First-principles data

K₂MgBr₂I₂ (I4/mmm) was studied in SevenNet-0 (machine-learned potential), where its E_form equals -1.60 eV/atom.

Within DFT-PBEsol, Tl₂PtBr₅F (I4mm) is found to have an E_form of -0.85 eV/atom.

Within r2SCAN+D3(BJ), CaF2 (Pnnm) (remark: doubtful: it includes the strain energy of another functional's geometry) is found to have an E_form of -4.20 eV/atom. As measured, CaF2 (fluorite, Fm-3m) has a formation enthalpy of -1228 kJ/mol, or -4.2425 eV/atom (298.15 K).

CaB₂GeO₆ (R3̄) was studied in r2SCAN+rVV10, where its E_form equals -2.65 eV/atom.

Within DFT-r2SCAN, TlO (I4/mmm) is found to have an E_form of -0.75 eV/atom.

TaPt2 (Immm) was studied in rev-vdW-DF2, where its E_form equals -0.78 eV/atom.

Al₄AsSe₃ (I4/mmm) was studied in SevenNet-0 (machine-learned potential), where its E_form equals -0.35 eV/atom.

Within optPBE-vdW, GaNbO₄ (gallium niobate) (Pnc2) is found to have an E_form of -2.53 eV/atom.

HfIn₂Ga (I4̄m2) was studied in DFT-PBEsol, where its E_form equals -0.18 eV/atom.

Within r2SCAN-L, SrPd₂SnP (I4mm) is found to have an E_form of -0.73 eV/atom.

Within DFT-PBEsol, Ta3VO10 (P1) is found to have an E_form of -2.72 eV/atom.

Within r2SCAN+rVV10, PtIrGe₂ (Pmc2₁) is found to have an E_form of -0.46 eV/atom.

Mg₂Co₃As (R3̄m) was studied in DFT-r2SCAN, where its E_form equals -0.14 eV/atom.

HfZrTiSe₄S₂ (Cm) was studied in rVV10, where its E_form equals -1.35 eV/atom.

Ga3NP2 (P63mc) was studied in DFT (LDA) (remark: doubtful: it includes the strain energy of another functional's geometry), where its E_form equals -0.32 eV/atom.

Ti4AlGeN2 (P-6m2) was studied in AM05 (remark: doubtful: it includes the strain energy of another functional's geometry), where its E_form equals -1.38 eV/atom.

Within LAK, ZnAlPS (R3m) (remark: doubtful: it includes the strain energy of another functional's geometry) is found to have an E_form of -0.94 eV/atom.

AgCu₃Ga₂ (P3m1) was studied in DFT (LDA) (remark: doubtful: it includes the strain energy of another functional's geometry), where its E_form equals 0.04 eV/atom.

TaPt₂S₃Te₂Se (Cm) was studied in HSE06+D3(BJ), where its E_form equals -0.58 eV/atom.

AgCuCdSnS₄ (I4̄) was studied in r2SCAN+rVV10, where its E_form equals -0.53 eV/atom.

In3AlP2As2 (Cmm2) was studied in rev-vdW-DF2 (remark: doubtful: it includes the strain energy of another functional's geometry), where its E_form equals -0.27 eV/atom.

Within vdW-DF3-opt1, La₂InSbTe₆ (Cm) (remark: doubtful: it includes the strain energy of another functional's geometry) is found to have an E_form of -0.77 eV/atom.

ScZn₂SbO₆ (R3) was studied in DFT-r2SCAN, where its E_form equals -2.18 eV/atom.

Within DFT (LDA), MgCd3S2Te2 (Fmm2) is found to have an E_form of -0.63 eV/atom.